DFT results

4H-CSi, beryllium on the silicon site neighboring titanium on the silicon site (Be(Si)–Ti(Si)), 4H polytype, charge 0, spin 1, on the hexagonal site of Si and the quasi-cubic site of Si, about Cs symmetry, nucleus: Si with 4 C at 1.86 to 1.90 Å, 1.86 Å from the atom with the most spin, mean of 2 alike by r2SCAN on HSE06 geometries (remark: the isotropic part lacks core polarization) => isotropic ²⁹Si hyperfine parameter A_iso 12.5 MHz, anisotropic ²⁹Si hyperfine constant b (A∥ = a + 2b) 0.27 MHz
reaction Ru(acac)2(CO)2* → Ru(CH3C(O)CC(CH3)O)(acac)(CO)2* + H* on Al-terminated RuAl(100) precovered with 14.9 Al per nm², 1.61 nm² cell, acac: acetylacetonate by r2SCAN+rVV10//rev-vdW-DF2 (remark: the same calculation in rev-vdW-DF2 missed its lab check on clean surfaces' barriers; the layer is metastable) => E_TS relative to the gas-phase reactant -0.17 eV
(101) surface of α-cristobalite SiO2 with a single-silanol density of 4.9 nm⁻², C atom (in C6H18N3V; bonded to 3 H and N; one of 6 alike) of the adsorbed product of the step O-H* + V(NMe2)4 → O-V(NMe2)3* + HNMe2, at a coverage of 0.61/nm² by r2SCAN on r2SCAN+rVV10 geometries (remark: the product may have lower forms) => net Bader charge of the carbon atom in the ground state 0.35 e, C Bader charge (core-hole state, incl. hole charge) -0.78 e, gain in QTAIM electron population of the adsorbate due to the core hole (exaggerates the charge transfer) 0.08, initial-state ΔBE(C 1s) range across like atoms (max − min) 0.23 eV
monoclinic HfO2 in No. 14, niobium on the hafnium site neighboring an oxygen self-interstitial (Nb(Hf)–O(i)), charge 0, spin 1/2, about C1 symmetry, nucleus: Hf with 8 O at 2.04 to 2.36 Å, 2.18 Å from the atom with the most spin by HSE (remark: this charge is never the stable one; the isotropic part lacks core polarization) => principal component of A(¹⁷⁷Hf) with the smallest absolute value -19.8 MHz, hafnium-177 hyperfine interaction tensor eigenvalue with the middle absolute value -20.7 MHz, largest-magnitude principal value of the ¹⁷⁷Hf hyperfine tensor -22.3 MHz
amorphous InGaZnO4 of low density (5.24 g/cm³), mean spectrum of 8 random O atoms, defect-free, quenched sample 8, 1 eV broadening, energy scale calibrated to ZnO's measured peak by r2SCAN with half a core hole (remark: such values missed their lab check; a learned potential made the glass) => leading-edge position of the O K-edge XAS at σ_abs = 0.25 Mb 531.77 eV, E_centroid (O K-edge XAS, 528–548 eV) 538.64 eV, O K-edge absorption peak energy (single peak) 537.7 eV
Ga/1H-WSe2 free-standing monolayer with a four-Se vacancy cluster made of two adjacent empty columns (one Ga atom), most stable binding configuration by r2SCAN+rVV10 => perpendicular distance from the mid-plane of the sheet 1.40 Å, atoms-in-molecules (AIM) charge on Ga 0.11 e, Hirshfeld atomic spin moment, Ga 0.01 μ_B, net spin moment 1 μ_B, r_min(Ga–W) 2.44 Å
hexafluoroacetylacetone (enol) adsorbed on Si(100)-(2×1), with one F on each dimer atom, molecular adsorbate, areal density 0.85 nm⁻² by RPBE-D3//r2SCAN+rVV10 (remark: not checked against measurements; at best metastable, as a reacted form is lower in r2SCAN+rVV10) => adsorption energy (negative if bound) -0.22 eV
amorphous Ga-Zn oxide (Ga:Zn = 1:1), O atom (bonded to 3 Ga; 2.22 Å from the defect) at an O vacancy (charge 0; the missing O was bonded to 2 Ga and 1 Zn; nearest metals Ga at 1.4 Å, Zn at 1.9 Å, Ga at 2.0 Å, Ga at 3.3 Å and Ga at 3.4 Å) by r²SCAN (remark: not checked against measurements; a learned potential made the glass; with the core hole its sign may differ) => initial-state oxygen 1s core-electron binding energy minus its mean value in the film without defects 0.64 eV, initial-state O 1s core-level binding energy shift relative to the same atom in the defect-free structure 0.36 eV
non-crystalline In-Ga oxide of metal composition In:Ga = 1:2, In atom (bonded to 6 O; 3.94 Å from the defect) at an O vacancy with one H 3.6 Å away (charge -1; as H on metal; the missing O was bonded to 1 In and 2 Ga; the metals nearest to the vacant site are In at 1.5 Å, Ga at 1.7 Å, In at 2.5 Å, Ga at 3.0 Å and Ga at 3.3 Å) by r²SCAN (remark: such values missed their lab check, which had only other elements; a learned potential made the glass; metals trap two of the electrons, and in HSE06 such forms are almost never as stable as charge +1) => ¹¹⁵In NQCC (C_Q) 213 MHz, asymmetry parameter η of the electric field gradient tensor 0.80
amorphous 1:2:1 indium-gallium-zinc oxide, Ga atom (neighbours O at 1.87, 1.88 and 1.89 Å; H at 1.55 Å; nearest metal Zn at 2.80 Å; 1.55 Å from the defect) at an O vacancy holding one H (charge +1; as H on metal; the missing O was bonded to 1 In and 2 Ga; nearest metals Ga at 1.6 Å, Ga at 2.8 Å, In at 2.8 Å, In at 2.9 Å and Zn at 3.2 Å) by LAK on r2SCAN geometries (remark: such values missed their lab check; a learned potential made the glass) => ⁷¹Ga quadrupole coupling constant (C_Q) -28.1 MHz, asymmetry parameter η of the electric field gradient tensor 0.52
elementary step *CH3C(CH2)NH2 → *CH2C(CH2)NH2 + *H on the Ni/Si-terminated (010) facet of NiSi in the cell setting with b < a < c by rev-vdW-DF2 (remark: not checked against measurements) => energy change of the surface reaction, each species adsorbed on its own 0.26 eV
clean (110) surface of tungsten, surface W atom (bonded to 10 W, and to C and Cu of the adsorbate; level with the adsorbate-free surface's top heavy atom) beside the adsorbed product of the step Cu(acac)2 → Cu(acac)* + acac*, at a coverage of 0.88/nm² by PBEsol ΔSCF on r2SCAN+rVV10 geometries (remark: its lab check passed, but had no case like this; the product may have lower forms) => W 4f7/2 binding energy (referenced to the Fermi level, calibrated to one measured line) 31.21 eV, W 4f7/2 binding energy shift relative to the substrate peak -0.18 eV
non-crystalline Ga-Zn oxide of metal composition Ga:Zn = 1:2, O atom (neighbours Zn at 1.95 Å (which has 3 O), Zn at 1.96 Å (4 O), Zn at 1.98 Å (5 O), Zn at 1.99 Å (4 O); 2.65 Å from the defect) at an O vacancy (charge 0; the missing O was bonded to 1 Ga and 3 Zn; nearest metals Zn at 1.4 Å, Ga at 1.7 Å, Zn at 1.9 Å, Zn at 2.4 Å and Zn at 3.4 Å), spectral broadening 1 eV, measured ZnO peak used as the energy calibration standard by LAK with a full core hole on r2SCAN geometries (remark: not checked against measurements; a learned potential made the glass) => peak absorption cross section at the oxygen K edge (1st peak out of 3) 0.78 Mb, O K-edge absorption cross section at the 2nd of 3 peaks 1.02 Mb, maximum cross-section of the 3rd of 3 peaks in the O K-edge absorption spectrum 0.47 Mb
hydroxylated α-Al2O3(0001) surface bearing 15.3 bridging OH per nm², reaction O-H* + WCl6 → O-WCl5* + HCl (first ligand exchange), cell area 1.37 nm² by HSE06-D3(BJ)//r2SCAN+rVV10 (remark: r2SCAN+rVV10 missed its lab check on barriers; a higher saddle may lie on the way; other bonds change too; the saddle covers only a later part of the step; the saddle covers only part of the step) => E_a,rev (from adsorbed products) 0.60 eV
amorphous 3:1:1 indium-gallium-zinc oxide, O atom (bonded to 3 In and 1 Ga; 3.91 Å from the defect) at interstitial H (charge -1; as H on metal; nearest metals In at 1.7 Å, Ga at 2.4 Å, Ga at 2.9 Å, In at 2.9 Å and In at 3.2 Å) by HSE06 on r2SCAN geometries (remark: such values missed their lab check; a learned potential made the glass; usually not the lowest form at this charge) => oxygen-17 quadrupolar coupling C_Q 1.12 MHz
Si diffusion along the coincidence interface of Cu(111) with bcc Ta(110), matched at 14:10 surface cells, rotated by 10.2°, Ta strained by 3.1% and -2.7% by RPBE (remark: the same calculation in r2SCAN missed its lab check; an idealized interface) => segregation energy relative to the most stable site in bulk Cu (negative = favourable) -0.34 eV
Ir in No. 225, substitutional Mn-Mn pair on Ir sites, AFM pair configuration, d = 2.73 Å vs 2.72 Å on the ideal lattice, 4 host neighbors in common, 108-site cell by r²SCAN (remark: not checked against measurements) => energy of the parallel-moment state relative to this magnetic state 0.084 eV
baddeleyite (O2Zr), silver on the zirconium site (Ag(Zr)), charge 0, spin 1/2, about C1 symmetry, nucleus: Zr with 7 O at 2.06 to 2.25 Å, 4.76 Å from the atom with the most spin by DD-PBE0 on HSE06 geometries (remark: a lower, rearranged state exists; the isotropic part is numerically unsure by about 3 MHz; the isotropic part lacks core polarization) => ⁹¹Zr isotropic hyperfine coupling constant -3.49 MHz
Mn at the symmetric Σ9 (221)[1-10] tilt GB in Mo (bcc), substitutional solute on the Mo site, 3.36 atoms nm⁻² by PBEsol + Landauer transport (remark: the same calculation in r2SCAN missed its lab check on pure metals' clean boundaries; the functionals differ widely on the added resistance; what a magnetic solute adds depends strongly on the functional; the functionals differ on the solute's moment; may not be converged; its magnetic state is unsure) => ΔRA relative to the clean boundary -0.088 fΩ m², specific resistance 0.758 fΩ m², mean reflection coefficient for electrons 48.4 %, G/A (Landauer) 0.6386 ×10¹⁵ S/m²
aq. H2O2 oxidation of Cd(OH)(H2O)2-SeH (Cd-Se bond, CdSe cluster model), stepwise oxidation mechanism, 3 additional explicit waters, etchant concentration 1 mol/L by PBE0-D3(BJ)/SMD//B3LYP-D4 (remark: this method missed its lab check; includes the metal's uptake of water; the metal may hold too few waters) => Gibbs free energy of the reactant complex relative to the separated reactants at 25 °C -10.2 kJ mol⁻¹, Gibbs energy change at 25 °C on going from the separated reactants to transition state 1 (Cd-O formation accompanied by 2 H transfers) 3.8 kJ mol⁻¹, Gibbs energy with respect to the infinitely separated reactants of the intermediate with the bond intact and a new group other than water coordinated to the metal at 25 °C -6.8 kJ mol⁻¹, Gibbs free energy change from the free reactants to the second transition state (Se–O bond forms as the Cd–Se and O–O bonds break and hydrogen is transferred) at 25 °C 92.8 kJ mol⁻¹, G(product complex) − G(separated reactants) at 25 °C -130.8 kJ mol⁻¹
amorphous form of Ga2O3, O atom (of a hydroxyl; neighbours Ga at 1.86 Å (which has 4 O), Ga at 1.95 Å (5 O); H at 1.009 Å; 1.01 Å from the defect) at interstitial H (charge +1; as a hydroxyl; nearest metals Ga at 2.4 Å, Ga at 2.4 Å, Ga at 2.6 Å, Ga at 2.7 Å and Ga at 3.4 Å) by HSE06 on r2SCAN geometries (remark: such values missed their lab check; a learned potential made the glass) => oxygen-17 quadrupolar coupling C_Q 5.61 MHz, asymmetry parameter η of the electric field gradient tensor 0.56
Ta substituting for Ni at the Σ3 (111)[1-10] symmetric tilt grain boundary in CsCl-type NiAl, 1.76 solutes per nm² of boundary by LAK + Landauer transport (remark: the same calculation in r2SCAN missed its lab check on pure metals' clean boundaries; may not be converged) => ΔRA relative to the clean boundary 0.764 fΩ m², specific resistance 1.48 fΩ m², mean reflection coefficient for electrons 61.5 %, G/A (Landauer) 0.4148 ×10¹⁵ S/m²
distorted cubic TaN(100) without adsorbates, O atom (bonded to H and C, and to Ta of the surface) of intact adsorbed CF3COOH, at a coverage of 0.65/nm² by RPBE ΔSCF on r2SCAN+rVV10 geometries (remark: not checked against measurements; the thin slab distorts; the surface is metastable, as it has a lower form; the slab is probably too thin, so it may be 0.4 eV off) => O 1s CLS with the bare substrate's work function added, vs. gaseous CF3COOH (O site bonded to H and C) -4.77 eV
wurtzite GaN in P63mc, F on N's site next to Ge on Ga's site, net spin 0 μB at charge +3 and 1 μB at charge +2 by HISS (remark: one charge is never the lowest (negative U); the pair isn't bound at some charges; this method missed its lab check) => ε(2+/3+) − E_v 1.94 eV, E_c − ε(2+/3+) 2.12 eV